First-principles data

## hydroxylated monoclinic ZrO₂ (-111) facet with 4.5 μ-OH groups per nm², F atom (bonded to B, and to Zr of the surface; accepting an H bond from O; one of 2 alike) of intact adsorbed BF3, coverage = 0.75/nm2
r²SCAN on r²SCAN+rVV10 geometries results
remark: a bond of the surface opens
Bader charge on F in the ground state: -0.84 e
Bader atomic charge q(F) in the core-hole final state, hole charge counted: -0.04 e
number of electrons gained by the adsorbate on core-hole formation from Bader analysis, which overestimates the charge transfer: 0.16
spread of the F 1s initial-state shifts across like atoms (highest minus lowest): 0.12 eV

## an extra F atom in amorphous Ti35Si22N43, in one cell, at the most stable site, with nearby atoms Si 1.70, Ti 2.28, Ti 2.61, Ti 2.67 Å away
r2SCAN results
remark: a most stable site has a host atom moved to another place, and a lower one may have been missed; a learned potential made the glass
q_Bader(F): -0.90 e
partial atomic volume Ω_F (rough estimate): 8.3 Å^3
maximum host-atom displacement (N atom): 4.65 Å

## F/AlN(0001) at θ = 0.75 F per surface Al, surface F atom (bonded to Al, and to Al of the adsorbate; 0.1 Å below the adsorbate-free surface's top heavy atom) beside intact adsorbed AlMe3, coverage = 1.00/nm2
r²SCAN on r²SCAN+rVV10 geometries results
remark: the slab has an unscreened polarization field; a bond of the surface opens
Bader charge on F in the ground state: -0.89 e
Bader atomic charge q(F) in the core-hole final state, hole charge counted: -0.07 e

## clean hexagonal La₂O₃(0001), F atom (bonded to 3 La of the surface; F-surface La 2.38 to 2.65 Å) of reacted hexafluorobutadiene (split into 3 × F (on La) and C4F3 (on La and O)), coverage = 0.83/nm2
r²SCAN on r²SCAN+rVV10 geometries results
remark: other products may be lower; a little less sure, as it converged slowly
Bader atomic charge q(F) in the core-hole final state, hole charge counted: -0.04 e
number of electrons gained by the adsorbate on core-hole formation from Bader analysis, which overestimates the charge transfer: 0.15

## InP(110) (clean surface), F atom (bonded to Mo; one of 6 alike) of intact adsorbed MoF6, coverage = 0.68/nm2
r²SCAN on r²SCAN+rVV10 geometries results
remark: less sure, as electrons probably drifted into a level that the hole pulls down
Bader atomic charge q(F) in the core-hole final state, hole charge counted: 0.06 e
number of electrons gained by the adsorbate on core-hole formation from Bader analysis, which overestimates the charge transfer: 0.63

## monoclinic HfO2 (space group P21/c), Ba on Hf's site next to F on O's site, charge -1, on the O site with 3 Hf at 2.04 to 2.14 Å, atom: F with 2 Hf at 2.05 to 2.19 Å, 2 O at 2.39 to 2.56 Å and 1 Ba at 2.42 Å, part of the defect
r2SCAN results
ground-state Bader charge of F: -0.79 e

## clean Si₀.₅Ge₀.₅(100)-p(2×2) with buckled dimers, F atom (bonded to Si of the surface) of reacted BF3 (split into BF2 (on Ge) and F (on Si)), coverage = 0.82/nm2
r²SCAN on r²SCAN+rVV10 geometries results
remark: one random arrangement of the alloy; other products may be lower
Bader charge on F in the ground state: -0.86 e
Bader atomic charge q(F) in the core-hole final state, hole charge counted: -0.06 e
number of electrons gained by the adsorbate on core-hole formation from Bader analysis, which overestimates the charge transfer: 0.15

## pristine bixbyite-type In₂O₃(111), F atom (in F3Si; bonded to Si; one of 3 alike) of reacted SiF4 (split into F3Si (on O) and F (on In)), coverage = 0.56/nm2
r²SCAN on r²SCAN+rVV10 geometries results
remark: other products may be lower
Bader charge on F in the ground state: -0.83 e
Bader atomic charge q(F) in the core-hole final state, hole charge counted: 0.00 e
number of electrons gained by the adsorbate on core-hole formation from Bader analysis, which overestimates the charge transfer: 0.13
spread of the F 1s initial-state shifts across like atoms (highest minus lowest): 0.10 eV

## β-Si₃N₄ (0001) covered by 6.0 F and 6.0 NH per square nanometre, surface F atom (bonded to Si, and to Al of the adsorbate; level with the adsorbate-free surface's top heavy atom) beside intact adsorbed AlMe2(OiPr), coverage = 0.67/nm2
r²SCAN on r²SCAN+rVV10 geometries results
remark: at best metastable, as a reacted form is lower
Bader charge on F in the ground state: -0.90 e
Bader atomic charge q(F) in the core-hole final state, hole charge counted: -0.10 e

## pristine p(2×2)-reconstructed Ge(100) with buckled dimers, F atom (bonded to C; one of 3 alike) of intact adsorbed CF3COOH, coverage = 0.78/nm2
r²SCAN on r²SCAN+rVV10 geometries results
Bader charge on F in the ground state: -0.67 e
Bader atomic charge q(F) in the core-hole final state, hole charge counted: 0.06 e
number of electrons gained by the adsorbate on core-hole formation from Bader analysis, which overestimates the charge transfer: 0.23
spread of the F 1s initial-state shifts across like atoms (highest minus lowest): 0.11 eV

## 4H-SiC (space group P63mc), F on C's site next to Ti on Si's site, 4H polytype, charge +1, on the C site with 4 Si at 1.88 to 1.90 Å and the Si site with 4 C at 1.88 to 1.89 Å, atom: F with 2 Si at 1.85 Å and 1 Ti at 2.14 Å, part of the defect
r2SCAN results
ground-state Bader charge of F: -0.97 e

## hydroxylated rutile SnO2(110), with 4.7 terminal OH and 4.7 bridging OH per nm², F atom (in F5W; bonded to W) of the adsorbed product of the step O-H* + WF6 → O-WF5* + HF, coverage 0.78 per nm²
r²SCAN on r²SCAN+rVV10 geometries results
remark: the product may have lower forms; less sure, as electrons probably drifted into a level that the hole pulls down
Bader atomic charge q(F) in the core-hole final state, hole charge counted: 0.06 e
number of electrons gained by the adsorbate on core-hole formation from Bader analysis, which overestimates the charge transfer: 0.28

## MgO, pair made of a fluorine-for-oxygen substitution and a nitrogen-for-oxygen substitution, charge 0, atom: F with 6 Mg at 2.14 to 2.28 Å, part of the defect
r2SCAN results
ground-state Bader charge of F: -0.94 e

## TiN(111) with a complete O monolayer at the would-be N positions and 1/3 ML of H bound to O, F atom (in CHF2; bonded to C; accepting an H bond from O; one of 2 alike) of reacted CF2 (turned into CHF2 (with H from the slab, on O)), coverage = 1.08/nm2
r²SCAN on r²SCAN+rVV10 geometries results
remark: an idealized termination; other products may be lower
Bader charge on F in the ground state: -0.68 e

## zircon-type ZrSiO₄, pair made of a fluorine-for-oxygen substitution and a zirconium vacancy, charge -3, atom: F with 1 Si at 1.62 Å and 1 Zr at 2.42 Å, part of the defect
r2SCAN results
ground-state Bader charge of F: -0.84 e